Simulation summary

compound & space group & system & functional & remark & result \\
\hline
monoclinic ZrO2 & P21/c & Ti on Zr's site next to a vacancy of O, charge -1, spin 1/2, on the O site with 3 Zr at a mean 2.09 Å, about C1 symmetry & DD-PBE0 on HSE06 geometries & - & sum of O atomic spin populations 0.07 electrons; sum of Ti atomic spin populations 1.06 electrons; sum of Zr atomic spin populations -0.13 electrons \\
gaseous BCl3(OH2) & - & name: aquatrichloroboron & binary-encounter-Bethe (BEB) theory on G0W0 levels//ωB97X-D3(BJ) & not checked against measurements & σ$_{ion}$ (total, electron impact, 12 eV) 0.225 Å²; σ$_{ion}$ (total, electron impact, 15 eV) 2.10 Å²; σ$_{ion}$ (total, electron impact, 20 eV) 5.47 Å²; σ$_{ion}$ (total, electron impact, 30 eV) 10.1 Å²; σ$_{ion}$ (total, electron impact, 50 eV) 13.9 Å²; σ$_{ion}$ (total, electron impact, 70 eV) 14.6 Å² \\
gaseous CoCp(vtms) & - & name: (cyclopentadienyl)(vinyltrimethylsilane)cobalt & ωB97X-D3(BJ) & - & q$_{Hirshfeld}$(Co) 0.21 e; Hirshfeld charge on the Cp ligand -0.15 e; Hirshfeld charge on the vinyltrimethylsilane ligand -0.06 e; Hirshfeld spin density on Co 1.97; Hirshfeld spin population on the Cp ligand 0.13; Hirshfeld spin population on the vinyltrimethylsilane ligand -0.10 \\
amorphous In-Ga-O with In:Ga = 1:1 & - & In atom (bonded to 4 O and 1 H; to 5 O without the defect; 2.10 Å from the defect) at an O vacancy holding one H (charge +1; as H on metal; the missing O was bonded to 3 In and 1 Ga; nearest metals In at 2.0 Å, In at 2.1 Å, Ga at 2.4 Å, In at 2.6 Å and In at 3.8 Å) & HSE06 on r²SCAN geometries & such values missed their lab check, which had only other elements; a learned potential made the glass & indium-115 quadrupolar coupling C_Q -239 MHz \\
α-quartz SiO$_2$ & P3$_2$21 & Zr$_\text{Si}$-Cu$_\text{i}$ complex, minimum-energy configuration at every charge state & DFT-r2SCAN & the supercell may bias an open shell's anisotropy; not checked against measurements & gradient of formation energy against tensile biaxial strain, (001) plane, charge +2, p-type limit (E$_F$ at VBM) -95 meV/%; rate of change of the formation energy with uniaxial-stress tensile strain along [100], q = +2, Fermi energy at the valence band edge, lowest value over orientations -142 meV/%; maximum strain derivative of the defect formation energy over orientations, uniaxial tension along [100], charge state +2, Fermi level at the VBM 38 meV/% \\
reaction Ru(C6H6)(chd)* → Ru(C6H6)* + chd* on Al-terminated RuAl(100) precovered with 22.3 Ru per nm² & - & 1.61 nm² cell, chd: 1,3-cyclohexadiene & optB88-vdW//rev-vdW-DF2 & the same calculation in rev-vdW-DF2 missed its lab check on clean surfaces' barriers; the surface itself rearranges; an adsorbate's ring lies on the surface, and has nearly left its metal; it may split as it lands; the search may have missed a lower arrangement of the layer; no saddle, and the path may rise further & E$_{max}$(proposed path) − E(adsorbed reactant) 1.66 eV \\
Zn on Hf's site near the interface of amorphous HfO2 on amorphous InGaZn4O7 & - & 1.0 Å into the amorphous HfO2 from interface 2, at a site bonded to 7 O & DFT-HSE06 & one site in one model; a metastable level; includes a wider rearrangement of the stack; involves a charge at which the stack's own anions bond to each other; this method missed its lab check & trap energy E$_T$ − E$_V$ for the +1/0 transition, with respect to the a-InGaZn$_4$O$_7$ valence band 1.36 eV; E$_C$ − E$_t$ (+1/0, a-InGaZn$_4$O$_7$) 1.12 eV; trap energy E$_T$ − E$_V$ for the +1/0 transition, with respect to the a-HfO$_2$ valence band 1.35 eV; E$_C$ − E$_t$ (+1/0, a-HfO$_2$) 4.21 eV \\
hexagonal La$_2$O$_3$ & P$\bar{3}$m1 & Sn$_\text{La}$ defect, total magnetization (μB): 0 for q = +1, 1 for q = 0, metastable minimum for q = 0 & DFT-HSE06 & one charge is never the lowest (negative U); from an extrapolated curve; such values missed their lab check & ΔE$_{rel}$ at q = 0, initial geometry q = +1 2.06 eV \\
beta-Ga2O3 & C2/m & N on O's site next to interstitial Ga, charge +1, spin 1/2, on the O site with 3 Ga at a mean 1.87 Å, about Cs symmetry & PBEsol on HSE06 geometries & this charge is never the stable one & sum of Ga atomic spin populations 0.46 electrons; sum of N atomic spin populations 0.00 electrons; sum of O atomic spin populations 0.54 electrons \\
amorphous In-Ga oxide (In:Ga = 2:1) & - & O atom (bonded to 1 In and 2 Ga at 1.84 to 2.20 Å), defect-free, quenched sample 6 & HSE06 on r²SCAN geometries & such values missed their lab check; a learned potential made the glass & ¹⁷O C_Q 5.74 MHz \\
amorphous 5:1:6 indium-gallium-zinc oxide & - & Zn atom (bonded to 4 O; to 5 O without the defect; 3.08 Å from the defect) at an O vacancy holding two H (charge +2; as one H on metal and a hydroxyl; the missing O was bonded to 4 Zn; nearest metals Zn at 1.9 Å, Zn at 1.9 Å, Zn at 2.0 Å, Zn at 2.0 Å and Ga at 3.6 Å) & HSE06 on r²SCAN geometries & such values missed their lab check; a learned potential made the glass & ⁶⁷Zn quadrupole coupling C_Q (eQV_zz/h) 33.0 MHz \\
adsorbed ZrCl$_4$ on Ge(111):Cl with every surface Ge site bearing one Cl & - & 0.80 intact molecules per nm² & r²SCAN+rVV10 & - & surface deformation energy 0.00 eV; adsorbate deformation energy 0.00 eV; interaction energy between the distorted adsorbate and distorted surface -0.33 eV; nonlocal dispersion contribution to the adsorption energy -0.24 eV; change in zero-point energy upon adsorption 0.01 eV; maximum harmonic frequency of the adsorbate 425 cm^-1 \\